Simulation summary

Within DD-r2SCAN, interstitial N in monoclinic ZrO2 [P21/c] (net spin 0 μB at charge +1 and 1 μB at charge 0, in a metastable form at charge +1) (remark: a lower electronic state was found; one charge is never the lowest (negative U); from an extrapolated curve; such values missed their lab check) is found to have a ΔE_rel at q = 0, initial geometry q = +1 of 4.43 eV.

the gas-phase ligand exchange HfF4 + BBr3 → HfBrF3 + BBr2F was studied in ωB97X-D3(BJ), where its ΔS‡ at 298 K and 1 bar, singlet, vs. separated reactants equals -151.4 J/(mol K) and its zero-point contribution to the transition-state enthalpy relative to the separated reactants, singlet path equals 0.7 kJ mol⁻¹.

the gas-phase dissociation La(OH)(OEt)2 → La(OEt)2 + OH was studied in ωB97M-V//ωB97X-D3(BJ) (remark: not checked against measurements), where its bond dissociation energy at 0 K equals 5.22 eV.

Within r2SCAN on HSE06 geometries, a complex of substitutional scandium on the silicon site and substitutional chlorine on the carbon site in 4H-SiC (4H polytype, charge +1, spin 1/2, on the quasi-cubic site of C and the quasi-cubic site of Si, about Cs symmetry, nucleus: C with 4 Si at 1.87 to 1.89 Å, 4.37 Å from the atom with the most spin, mean of 2 alike) (remark: in a test radical the isotropic part was over 25% off the all-electron value) is found to have an A_iso(¹³C) of 36.3 MHz and an axial component b of the carbon-13 hyperfine tensor (A∥ = a + 2b) of 1.22 MHz.

Within ωB97X-D3(BJ), the gas-phase oxidative addition RhCl3 + CH4 → RhH(CH3)Cl3 (remark: a ground state's spin is unsure; a species has a lower, rearranged form; a species is a high-lying triplet, not what would really form) is found to have an entropy change of the reaction at 298 K and 1 bar of -120.2 J/(mol K) and a zero-point energy correction to the reaction enthalpy of -0.7 kJ mol⁻¹.

S on N's site next to interstitial H in wurtzite GaN [P63mc] (net spin 1 μB at charge +1 and 0 μB at charge 0, in a metastable form at charge +1) was studied in DD-r2SCAN (remark: one charge is never the lowest (negative U); the pair isn't bound at some charges; such values missed their lab check), where its photon energy of vertical emission on electron capture at charge +1, if radiative equals 1.05 eV, its vertical photoionisation energy for electron release from charge state 0 equals 3.01 eV, its vertical emission energy for radiative hole capture at charge state 0 equals 0.68 eV and its Franck-Condon photoionization energy for hole release from charge +1 equals 2.64 eV.

A C atom (in C9H17N2Zr; bonded to 3 H and N; one of 4 alike) of reacted ZrCp(NMe2)3 (split into C9H17FN2Zr (with F from the slab, on F) and C2H6N (on Si)) on F-covered Si(100)-p(2×1) with all dimers doubly occupied (one F per dimer Si) (at a coverage of 0.85/nm²) was studied in r2SCAN on r2SCAN+rVV10 geometries (remark: other products may be lower), where its ground-state Bader charge of C equals 0.47 e, its Bader charge on C in the core-hole state, including the charge of the hole equals -0.71 e, its core-hole-induced increase in the adsorbate's Bader electron count (overestimates CT) equals 0.11 and its range of initial-state C 1s core-level shifts among like atoms (max − min) equals 0.32 eV.

A C atom (in C6H17HfN2O; bonded to 2 H, N and C; 1.1 Å below the adsorbate-free surface's top heavy atom) of the adsorbed product of the step O-Hf(NEtMe)3* + H2O → O-Hf(NEtMe)2(OH)* + HNEtMe (earlier: Hf(NEtMe)4 binds at O-H and loses NEtMe as HNEtMe) on a-HfO2 (6.7 OH/nm²) (at a coverage of 0.84/nm²) was studied in HSE06 ΔSCF on r2SCAN+rVV10 geometries (remark: not checked against measurements; one small patch, and a learned potential made the glass; the product may have lower forms), where its XPS chemical shift of C 1s vs. C bonded to 2 H, N and C in Hf(NEtMe)4(g) equals -1.17 eV.

Within optB88-vdW on rev-vdW-DF2 geometries, an ordered monolayer of the sulfonic acid C8H18O3S (R-SO3H → RSO3* + H*, R = octyl, H* on a surface anion) on bare RuO2(110) (remark: not checked against measurements; r2SCAN+rVV10's magnetism here may be an artefact; a small difference, which magnifies errors; at one density or more, not every molecule is bonded to the surface; at one density or more, protons moved, so the layer isn't quite the equation's product; at one density or more, without spin, though the layer may be magnetic) is found to have a reaction energy ΔEr per molecule inserted into the monolayer (from 3.40 to 5.10 molecules/nm², negative if downhill) of -1.8 eV.

CH3-precovered (7.9 nm⁻²), Si-terminated TaSi2(10-12) with adsorbed Si3H8 (supercell area of 1.53 nm²) was studied in rev-vdW-DF2 (remark: this method missed its lab check on clean surfaces; the surface itself rearranges; the layer rearranges into a lower form than its reference; an adsorbed state may be short-lived; it may split as it lands; the layer has a lower arrangement that the search missed), where its binding energy to the surface (negative if bound) equals -0.40 eV.

Within r2SCAN+rVV10, the band of the symmetric C-H stretch of CH3 bonded to three Ru (3 modes per cell) at the reacting site after the step AlMe2* → AlMe* + Me* (earlier: AlMe3 monomer dissociates at its bond to Me) on bare (0001)-oriented Ru (1.0 nm² surface cell) (remark: such values missed their lab check in r2SCAN+rVV10; one Me had left the Al atom beforehand, which the equation doesn't show; the product may have lower forms) is found to have a lowest harmonic frequency in the band of 2763 cm^-1 and a max. harmonic freq. in the band of 2778 cm^-1.

Ag/1T-PtS2 monolayer (single adatom) was studied in transition-state theory on PBEsol with r2SCAN+rVV10's prefactor (remark: the same calculation in r2SCAN+rVV10 missed its lab check on barriers), where its jump rate per path along the easiest diffusion direction at 25 °C equals 8e+08 s⁻¹, its jump rate per path along the easiest diffusion direction at 100 °C equals 3.6e+09 s⁻¹, its jump rate per path along the easiest diffusion direction at 250 °C equals 2e+10 s⁻¹ and its jump rate per path along the easiest diffusion direction at 400 °C equals 5.2e+10 s⁻¹.

An O atom (bonded to 4 In at 2.13 to 2.28 Å) in amorphous In-Ga-Zn oxide (In:Ga:Zn = 3:2:1) (defect-free, quenched sample 3) was studied in LAK on r2SCAN geometries (remark: such values missed their lab check; a learned potential made the glass), where its C_Q(¹⁷O) equals 1.61 MHz.

A complex of an aluminum-site vacancy and the nitrogen interstitial in Zr4Al3 intermetallic [P6/mmm, #191] was studied in DFT (PBEsol) (remark: not checked against measurements), where its formation energy above that of the most favorable N site, at the Zr-rich extreme where the formation energy of a native defect falls to zero equals 0.60 eV, its formation energy above that of the most favorable N site, at the Al-rich extreme where the formation energy of a native defect falls to zero equals 2.19 eV and its relative formation energy of N (most stable site = 0) at chemical potentials midway between the two limits equals 1.40 eV.

aqueous Si-O hydrolysis of low-k OSG (cluster model Si(CH3)(OH)2-OSiH3) (associative route in pure H₂O, 6 explicit waters in addition to the reactants) was studied in r2SCAN-D4/SMD//B3LYP-D4 (remark: this method missed its lab check), where its Gibbs energy of activation at 25 °C taken as the largest increase from the reactants or any preceding minimum equals 85.6 kJ mol⁻¹ and its log10 of the Eyring rate constant per bond (s⁻¹) in pure water at 25 °C equals -2.2.

Carbon interstitial migration in Ag [Fm-3m, #225] (CH4 and H2 partial pressures of 1 bar each, dilute-solution approximation, compound formation neglected) was studied in PBEsol + harmonic transition-state theory on rescaled r2SCAN geometries and vibrations (remark: the same calculation in r2SCAN missed its lab check on diffusivities), where its log10 permeability in atoms/(m·s) at 100 °C equals -46.5, its log10 permeability in atoms/(m·s) at 400 °C equals -12.8 and its log10 permeability in atoms/(m·s) at 800 °C equals 3.0.

An added Ar atom in cobalt silicide (CoSi2) [Fm-3m, #225] (on a Co site, having kicked out the Co atom) was studied in DFT (r2SCAN) (remark: probably only metastable against splitting into two defects), where its relaxation volume in a 192-site supercell equals 26.1 Å³, its distance from the point-defect atom to the closest silicon atom equals 2.63 Å and its Q_Bader(Ar), defect atom equals -0.22 e.

Within r2SCAN+rVV10, monoclinic Hf0.5Zr0.5O2 (P21/c) alloyed with Y and P at 3.12% and 3.12% of the metal sites, respectively (0 GPa, Hf15Zr15YPO64 quasirandom supercell, single configuration) is found to have an ECN(Y) of 6.7, a mean bond length around Y of 2.249 Å, an ECN(Hf) of 6.6, a mean bond length around Hf of 2.124 Å, an ECN(Zr) of 6.6 and a mean bond length around Zr of 2.135 Å.

Within PBE0-D3(BJ)/SMD//B3LYP-D4, the aqueous cleavage of the Si-O bond of Si(OH)2-O in the ring Si(OH)2O(SiH2O)3 (a cluster model of SiO2) by two HF (associative reaction path, 1 M etchant as a preformed complex, 3 added explicit waters) (remark: this method missed its lab check; the change with temperature is unreliable) is found to have a log10 of the reaction rate per bond in 1/s from the Eyring equation at 80 °C with the preassociated etchant complex at 1 M of 2.3.

C diffusion in the Σ9 symmetric tilt grain boundary of fcc Cu with (114) boundary plane and [1-10] tilt axis was studied in RPBE (remark: the same calculation in r2SCAN missed its lab check), where its interstitial C migration energy along [1-10] equals 0.65 eV and its interstitial C migration energy along [22-1] equals 1.23 eV.

Within hybrid DFT (HSE06), substitutional vanadium on the gallium site in zincblende GaSb (spin state with total moment 2 μB for defect charge 0 and 3 μB for defect charge -1) (remark: such values missed their lab check) is found to have a full width at half maximum of the emission band at 0 K for electron capture at charge 0 of 0.08 eV and an emission bandwidth at 0 K for hole capture by a center of charge -1 of 0.09 eV.

Within RPBE on r2SCAN geometries, Fe migration by the interstitial mechanism in WSi2 [I4/mmm] (remark: not checked against measurements; a lower path may be missing) is found to have an energy barrier for migration parallel to [001] of 2.95 eV and an Em (3D) of 3.18 eV.

aqueous-phase oxidation of the Ge-Ge bond of Ge(OH)3-GeH3 (Ge cluster model) by H2O2 + NH3 (1 mol dm⁻³ preassociated etchant, 3 further water molecules treated explicitly, oxidation in more than one elementary step) was studied in ωB97M-V/C-PCM//B3LYP-D4 (remark: this method missed its lab check; probably too high, as this functional overestimates saddles with a long O-O bond), where its ΔG‡ of TS2 measured from the separated reactants at 25 °C (Ge–O formation with Ge–Ge and O–O scission and 2 H transfers) equals 100.9 kJ mol⁻¹.

Within harmonic transition-state theory on optB88-vdW//rev-vdW-DF2, the step in which adsorbed cyclo[CH2CH2CH2CH2CH2CH2] gives up H to the Si/Ti-terminated TiSi2(131) surface of the C54 phase (axes a < b < c), leaving cyclo[CH2CH2CH2CH2CH2CH]* (remark: the same calculation in rev-vdW-DF2 missed its lab check on barriers) is found to have a base-10 logarithm of the forward reaction rate constant in s⁻¹ at 200 °C of 4.0, a base-10 logarithm of the forward reaction rate constant in s⁻¹ at 300 °C of 5.5, a base-10 logarithm of the forward reaction rate constant in s⁻¹ at 400 °C of 6.5, a log10 of the reverse rate coefficient in s⁻¹ per surface site at 300 °C, for unit coverages of the reacting species of 7.7 and a log10 of the probability of reaction per surface impingement from the gas at 300 °C of -2.9.

Within PBEsol ΔSCF on HSE06 geometries, an O atom (bonded to 3 Al at 1.76 to 1.99 Å; 2.4 Å from the defect's centre; 5.1 Å into the amorphous Al2O3 from the interface) at an O vacancy (charge 0; 6.7 Å into the amorphous Al2O3 from the interface) in a stack of Al2O3/Si(001) (remark: atoms' shifts narrowly missed their lab check; one small model of the interface; includes a wider rearrangement of the stack) is found to have an O 1s CLS vs. mean BE inside defect-free a-Al2O3 of -0.49 eV, an initial-state component of the O 1s binding-energy shift, referenced to the average peak position inside the pristine a-Al2O3 of -0.35 eV and a final-state contribution to the O 1s core-level shift relative to the mean line inside defect-free amorphous Al2O3 of -0.14 eV.

An O atom (bonded to 2 Ga at 1.78 to 1.83 Å) in non-crystalline Ga2O3 (melt-quench model no. 7, without defects) was studied in LAK on r2SCAN geometries (remark: such values missed their lab check; a learned potential made the glass), where its C_Q(¹⁷O) equals 4.56 MHz.

Within HSE06 on r2SCAN geometries, a Ga atom (bonded to 4 O and 1 H; to 4 O without the defect; 1.97 Å from the defect) at an O vacancy holding two H (charge +2; as one H on metal and a hydroxyl; the missing O was bonded to 3 Ga; nearest metals Ga at 2.0 Å, Ga at 2.1 Å, Ga at 2.3 Å, Ga at 2.8 Å and Ga at 3.1 Å) in amorphous indium gallium oxide with an atomic In:Ga ratio of 1:2 (remark: such values missed their lab check; a learned potential made the glass) is found to have a NQCC C_Q for Ga-71 of 24.2 MHz.

Within r2SCAN+rVV10//rev-vdW-DF2, adsorbed Al(C2H5)3Cl on Al-terminated Ni2Al3(10-11) (remark: the same calculation in rev-vdW-DF2 missed its lab check) is found to have a formation energy w.r.t. Al(s) + CH4(g) + HCl(g) + H2(g) of 1.34 eV.

An In atom (bonded to 6 O; 3.12 Å from the defect) at interstitial H (charge -1; as H on metal; nearest metals In at 1.8 Å, In at 2.0 Å, Ga at 2.9 Å, In at 3.1 Å and In at 3.3 Å) in amorphous indium gallium oxide with an atomic In:Ga ratio of 3:1 was studied in DFT (r2SCAN) (remark: such values missed their lab check, which had only other elements; a learned potential made the glass; usually not the lowest form at this charge), where its ¹¹⁵In quadrupole coupling C_Q (eQV_zz/h) equals -159 MHz and its quadrupolar asymmetry parameter ηQ equals 0.66.

the reaction SiClN(C(CH3)(NCH3))(CH3)* → Me-amd* + SiCl* on Sc/Si-terminated ScSi(010) (axes c < a < b) (Me-amd: N,N'-dimethylacetamidinate) was studied in rev-vdW-DF2 (remark: this method missed its lab check; the barrier may be far too high, as the path may not begin at the reactant's lowest pose), where its activation energy (Ea) relative to the adsorbed reactant state equals 0.59 eV.

Within DFT (r2SCAN), Be on Al's site next to Ge on Al's site in wurtzite AlN [P63mc] (in its lowest form at each charge) (remark: the pair may not be bound; its two charges lie on unlike sites or axes; not checked against measurements) is found to have a (0/2−) defect level above the top of the valence band of 4.61 eV, a rate of change with pressure of ET − EV for the (0/-2) level of 29 meV/GPa and a pressure coefficient of the depth of the (0/-2) charge transition level below the conduction band edge of 13 meV/GPa.

Interstitial S in Al [Fm-3m] (most stable site, S next to 4 Al, S taken from H2S with release of H2) was studied in PBEsol on rescaled r2SCAN geometries (remark: not checked against measurements), where its heat of solution without zero-point correction equals 1.78 eV and its ZPE-corrected solution energy (ZPE from r2SCAN) equals 1.71 eV.